Simulation summary

r²SCAN run on Na2HgSnSe4 (I-4), (100) surface, 6.7 Å film finished: surface formation energy = 0.24 J/m^2
HSE12s run on Li2TlAsI6 (R-3), (11-20) surface, 10.8 Å film (remark: doubtful: it includes the strain energy of another functional's geometry) finished: surface formation energy = 0.09 J/m^2
HSE run on Cu₅GePt₂ (Pbam), (100) surface, 10.5 Å film (remark: doubtful: it includes the strain energy of another functional's geometry) finished: surface formation energy = 1.53 J/m^2
GGA-PBEsol run on Pb₂SeSnTe₂ (P3m1), (11-20) surface, 6.7 Å film finished: surface formation energy = 0.45 J/m^2
HISS run on Fr2Ni3Te4 (Fmmm), (110) surface, 5.7 Å film (remark: doubtful: it includes the strain energy of another functional's geometry) finished: surface formation energy = 0.56 J/m^2
HISS run on FeZn₂ (Cmcm), (001) surface, 10.5 Å film (remark: doubtful: it includes the strain energy of another functional's geometry) finished: surface formation energy = 1.12 J/m^2
GGA-PBEsol run on Hf2WTiO8 (Cmm2), (100) surface, 10.0 Å film finished: surface formation energy = 1.16 J/m^2
r²SCAN+SOC run on B2 AsU, (110) surface, 12.2 Å film (remark: doubtful: it includes the strain energy of another functional's geometry) finished: surface formation energy = 0.90 J/m^2